Computed values

oxygen vacancy with 2 incorporated fluorine atoms near the interface of amorphous Al₂O₃ on amorphous InGaZn₄O₇, in the amorphous InGaZn₄O₇, 6.4 Å away from interface 1; HSE06 (remark: one site in one model; not checked against measurements); binding energy (positive if bound) relative to 2 separate atoms of interstitial F 7.0 Å into the amorphous InGaZn₄O₇, Fermi level at the CBM of amorphous InGaZn₄O₇ 0.70 eV